Simulation summary

Compound & System & Theory & Remark & ¹⁷O QCC (C_Q) [MHz] \\
\hline
am-InGaZnO4 & O atom (bonded to 1 In, 1 Ga and 1 Zn; 3.21 Å from the defect) at an O vacancy holding one H (charge -1; as H on metal; the missing O was bonded to 3 In and 1 Ga; nearest metals Ga at 1.5 Å, Zn at 1.9 Å, Ga at 2.2 Å, Zn at 3.2 Å and Ga at 3.3 Å) & HSE06 on r2SCAN geometries & such values missed their lab check; a learned potential made the glass; metals trap two of the electrons, and in HSE06 such forms are almost never as stable as charge +1; the sign means little, as η is near 1 & -5.63 \\